DFT results

* AlNbRhRu [P4mm]: r²SCAN energy of formation -0.69 eV per atom
* Fe5Ga3N [I4mm]: SevenNet-0 (machine-learned potential) volume 11.6 Å³ per atom
* Ga3NPSb [P3m1], (11-20) surface, 3.7 Å film: r²SCAN+SOC surface energy 0.15 J/m²
* Hg4Se2Te3Zn [Imm2]: PET-MAD-S 1.6 (machine-learned potential) bulk modulus 44 GPa
* Ca2Ti2SnO8 [C2/m]: SevenNet-0 (machine-learned potential) lowest optical phonon at the zone centre (negative if imaginary) 55.51 cm⁻¹
* SiSn2Sr6 [P-62m], (10-10) face, 14.9 Å thin film: r²SCAN theoretical band gap 0.00 eV
* COTi4 [I41md], (110) face, 4.9 Å thin film: r²SCAN+D3(BJ) work function 3.33 eV
* As2B8BiP2Sb3 [Pm]: PET-OMAD-S (machine-learned potential) shear modulus (Hill average) 79.14 GPa, Young's modulus (Hill average) 194.0 GPa, highest zone-centre vibration of the computed cell 762.2 cm⁻¹, energy of mixing from B4PAsSb2 and B4PAsBi2 in the R3m structure 0.445 meV/atom, Poisson's ratio (Hill average) 0.226, longitudinal speed of sound in a polycrystal 6.157 km/s